PtF₄(100) on a Si₂N₂O(100) substrate
functional: r2SCAN+rVV10
shortest nearest-neighbour distance across the interface: 1.57 angstrom

NbSb₂(201̄) on a SiO₂(100) [I4̄2d] substrate
functional: r2SCAN+rVV10
shortest nearest-neighbour distance across the interface: 1.96 angstrom

NbIr₃(111) on a MgB₉N(0001) substrate
functional: r2SCAN+rVV10
shortest nearest-neighbour distance across the interface: 2.23 angstrom
interface dipole barrier: 0.966 eV

Ta(110) on a TiO₂(100) [P4₂/mnm] substrate
functional: r2SCAN+rVV10
shortest nearest-neighbour distance across the interface: 1.95 angstrom
interface dipole barrier: -0.531 eV

rhombohedral GeTe(112̄0) on a trigonal SiO₂(101̄1) substrate, lattice match 2
functional: r2SCAN+rVV10
shortest nearest-neighbour distance across the interface: 1.80 angstrom

Fm-3m HfC(100) on Pnma SnS(100)
functional: r2SCAN+rVV10
shortest nearest-neighbour distance across the interface: 2.41 angstrom
interface dipole barrier: 0.0355 eV

Ag(110) on a polar orthorhombic ZrO₂(110) substrate, lattice match 2
functional: r2SCAN+rVV10
shortest nearest-neighbour distance across the interface: 2.29 angstrom
interface dipole barrier: 0.826 eV

BeTe(110) on a cubic C(110) substrate, lattice match 2
functional: r2SCAN+rVV10
shortest nearest-neighbour distance across the interface: 1.79 angstrom

ZrSi₂(010) on a ZrSe₂(0001) substrate
functional: r2SCAN+rVV10
shortest nearest-neighbour distance across the interface: 2.68 angstrom
interface dipole barrier: -1.10 eV

Zn(0001) on a La₂GeI₂(0001) substrate
functional: r2SCAN+rVV10
shortest nearest-neighbour distance across the interface: 3.37 angstrom
interface dipole barrier: -0.362 eV

Ag₃PS₄(010) on a Si(111) substrate
functional: r2SCAN+rVV10
shortest nearest-neighbour distance across the interface: 2.12 angstrom

Pm-3m Ti3AlN(100) on P63/mmc CaIn2P2(0001), fit 2
functional: r2SCAN+rVV10
shortest nearest-neighbour distance across the interface: 2.69 angstrom
interface dipole barrier: -0.488 eV

Fm-3m Ni(100) on Pnma NdBO3(101)
functional: r2SCAN+rVV10
shortest nearest-neighbour distance across the interface: 1.98 angstrom
interface dipole barrier: 1.93 eV

Ni₃Si(111) on a CuS(0001) substrate
functional: r2SCAN+rVV10
shortest nearest-neighbour distance across the interface: 2.16 angstrom

P6/mmm TaB2(10-11) on Fm-3m CaF2(110)
functional: r2SCAN+rVV10
shortest nearest-neighbour distance across the interface: 2.14 angstrom
interface dipole barrier: 2.23 eV

RuB₂(100) on a rhombohedral Al₂O₃(0001) substrate
functional: r2SCAN+rVV10
shortest nearest-neighbour distance across the interface: 1.45 angstrom
interface dipole barrier: 1.07 eV